Computed values

r2SCAN+rVV10 gives Rb3Sc2TiSe6 (space group C2/m) a Ti–Se nearest-neighbor distance of 2.66 Å, a Sc–Se nearest-neighbor distance of 2.72 Å and a Rb–Se nearest-neighbor distance of 3.34 Å.